At the vdW-DF-cx level, Sr2PH (P3m1) shows a softest optical mode frequency at q = 0 (negative if unstable) of 100.2 cm-1.
According to r²SCAN+rVV10, molybdomenite (lead selenite) has a softest optical mode frequency at q = 0 (negative if unstable) of 54.38 cm-1.